First-principles data

Calculations on [TiCl₃(OH)(H₂O)₂]⁻ in aqueous solution (octahedral, doublet) with B3LYP-D4/C-PCM with 12 explicit outer waters yield a mean bond length ⟨Ti–Cl⟩ of 2.515 Å, an average Ti–OH bond length of 1.853 Å, a d_avg(Ti–OH₂) of 2.167 Å, a no. of H-bonds donated to outer H₂O of 5 and a hydrogen-bond number N_HB (donor: outer waters, acceptor: solute) of 9.
Calculations on the water-solvated [TiCl₃(H₂O)₃] complex (octahedral, doublet) with B3LYP-D4/C-PCM with 12 explicit outer waters yield a mean bond length ⟨Ti–Cl⟩ of 2.428 Å, a d_avg(Ti–OH₂) of 2.106 Å, a no. of H-bonds donated to outer H₂O of 5 and a hydrogen-bond number N_HB (donor: outer waters, acceptor: solute) of 5.